Calculated properties

Crystal, Symmetry, Functional, Mean Bader charge (Ag) [e], Mean Bader charge (Be) [e], Mean Bader charge (P) [e], Mean Bader charge (O) [e]
AgBeO4P, I-4, r2SCAN meta-GGA, 0.71, 1.78, 3.89, -1.60